DFT results

pristine Ru(0001), Cl atom (bonded to 3 Ru of the surface) of the adsorbed product of the step HfCl4 → HfCl3* + Cl*, surface concentration Γ = 0.99 nm⁻²
functional: PBEsol ΔSCF on r²SCAN+rVV10 geometries
remark: not checked against measurements; the product may have lower forms
Cl 2p3/2 core-electron binding energy shift (ΔCEBE) relative to Cl bound to Hf in an isolated HfCl₄ molecule once the adsorbate-free substrate's work function is added: -1.98 eV

(101) surface of α-cristobalite SiO₂ with a single-silanol density of 4.9 nm⁻², Cl atom (in Cl3H2Hf2O3; bonded to Hf; accepting an H bond from O; one of 3 alike) of the adsorbed product of the step Hf-O-H* + HfCl4 → Hf-O-HfCl3* + HCl (earlier: HfCl4 binds at O-H and loses Cl as HCl, then H2O replaces the grafted group's Cl with OH, releasing HCl (three times)), surface concentration Γ = 0.61 nm⁻²
functional: HSE06 ΔSCF on r²SCAN+rVV10 geometries
remark: not checked against measurements; the product may have lower forms
Cl 2p3/2 binding energy shift relative to Cl bonded to Hf in gas-phase HfCl₄: -1.43 eV

clean (100)-oriented TiN surface, Cl atom (bonded to Ti of the surface) of reacted ClF3 (split into Cl (on Ti) and 3 × F (on Ti)), surface concentration Γ = 0.86 nm⁻²
functional: r²SCAN ΔSCF on r²SCAN+rVV10 geometries
remark: not checked against measurements; other products may be lower
EB(Cl 2p3/2) + Φ(adsorbate-free surface) − EB(Cl 2p3/2 of Cl bonded to 3 F in gas-phase ClF₃): -12.14 eV
initial-state contribution to ΔCEBE(Cl 2p3/2) w.r.t. Cl bonded to 3 F in an isolated ClF₃ molecule, with the work function φ of the adsorbate-free slab added: -8.86 eV
core-hole relaxation component of the chlorine 2p3/2 binding energy shift relative to Cl bonded to 3 F in an isolated ClF₃ molecule, vacuum-aligned by adding the work function of the adsorbate-free slab: -3.28 eV

clean (110)-oriented InP surface, Cl atom (in ClMoO2; bonded to Mo) of the adsorbed product of the step MoO2Cl2 → MoO2Cl* + Cl*, surface concentration Γ = 0.68 nm⁻²
functional: HSE06 ΔSCF on r²SCAN+rVV10 geometries
remark: not checked against measurements; the product may have lower forms; less sure, as electrons probably drifted into a level that the hole pulls down
Cl 2p3/2 binding energy shift relative to Cl bonded to Mo in gas-phase MoO₂Cl₂: -2.16 eV

Si(100)-2×1 surface saturated with H–Si–Si–OH dimers, all oriented the same way within a row, Cl atom (in AlCl; bonded to Al) of the adsorbed product of the step O-H* + O-AlCl2* → (O)2AlCl* + HCl (earlier: AlCl3 monomer binds at O-H and loses Cl as HCl), surface concentration Γ = 0.85 nm⁻²
functional: PBEsol ΔSCF on r²SCAN+rVV10 geometries
remark: not checked against measurements; the product may have lower forms
Cl 2p3/2 binding energy shift relative to Cl bonded to Al in gas-phase AlCl₃: -1.70 eV

clean Si-Co-Si trilayer-terminated CoSi₂(111), Cl atom (bonded to S; one of 2 alike) of intact adsorbed SOCl2, surface concentration Γ = 0.91 nm⁻²
functional: PBEsol ΔSCF on r²SCAN+rVV10 geometries
remark: not checked against measurements; at best metastable, as a reacted form is lower
Cl 2p3/2 core-electron binding energy shift (ΔCEBE) relative to Cl bound to S in an isolated SOCl₂ molecule once the adsorbate-free substrate's work function is added: -3.31 eV

pristine W(110), Cl atom (in Cl3Mo; bonded to Mo, and to W of the surface) of the adsorbed product of the step MoCl4* → MoCl3* + Cl* (earlier: MoCl5 dissociates at its bond to Cl), surface concentration Γ = 0.88 nm⁻²
functional: PBEsol ΔSCF on r²SCAN+rVV10 geometries
remark: not checked against measurements; the product may have lower forms
Cl 2p3/2 core-electron binding energy shift (ΔCEBE) relative to Cl bound to H in an isolated HCl molecule once the adsorbate-free substrate's work function is added: -3.52 eV

bare RuAl(110), Cl atom (bonded to Al and 2 Ru of the surface) of reacted SiH3Cl (split into SiH (on Ru), 2 × H (on Ru) and Cl (on Al and Ru)), coverage 1.00 per nm²
functional: RPBE ΔSCF on r²SCAN+rVV10 geometries
remark: not checked against measurements; other products may be lower
Cl 2p3/2 core-electron binding energy shift (ΔCEBE) relative to Cl bound to Si in an isolated SiH₃Cl molecule once the adsorbate-free substrate's work function is added: -2.72 eV